ωB97M(2)//PBE0-D3(BJ) gives the gas-phase reaction Zn(SiCl3)Cl → ZnCl + SiCl3 a bond dissociation enthalpy at 298 K of 300.7 kJ/mol.

ωB97M(2)//PBE0-D3(BJ) predicts that the gas-phase reaction P(NHtBu)3 → P(NHtBu)2 + NHtBu (remark: not checked against measurements) has a bond dissociation enthalpy at 298 K of 320.3 kJ/mol.

r²SCAN-D4//PBE0-D3(BJ) gives the gas-phase reaction ReBr6 → ReBr5 + Br (remark: spin-orbit coupling is treated only roughly) a bond dissociation enthalpy at 298 K of 98.5 kJ/mol.

ωB97M-V//PBE0-D3(BJ) gives the gas-phase reaction GaCl3(PMe3) → GaCl3 + PMe3 (remark: this method missed its lab check) a bond dissociation enthalpy at 298 K of 144.4 kJ/mol, a Gibbs energy of reaction at 298 K and 1 bar of 98 kJ/mol, a Gibbs energy of reaction at 500 K and 1 bar of 64 kJ/mol and a Gibbs energy of reaction at 700 K and 1 bar of 30 kJ/mol.

CCSD(T)//PBE0-D3(BJ) gives the gas-phase reaction WO2(NH2)2 → WO2(NH2) + NH2 (remark: not checked against measurements) a bond dissociation enthalpy at 298 K of 410.1 kJ/mol.

r²SCAN-D4//PBE0-D3(BJ) gives the gas-phase reaction ReCp(CO)2(OH2) → ReCp(CO)(OH2) + CO (remark: not checked against measurements) a bond dissociation enthalpy at 298 K of 291.7 kJ/mol.

PBE0-D3(BJ) predicts that the gas-phase reaction W(CO)5(CNMe) → W(CO)4(CNMe) + CO (CNMe: methyl isocyanide) (remark: this method missed its lab check) has a bond dissociation enthalpy at 298 K of 198.0 kJ/mol and a reaction entropy at 298 K and 1 bar of 181 J/(mol K).

CCSD(T)//PBE0-D3(BJ) gives the gas-phase reaction YCp2(SiH3) → YCp2 + SiH3 (remark: not checked against measurements; the program warned about an electronic state) a bond dissociation enthalpy at 298 K of 276.9 kJ/mol.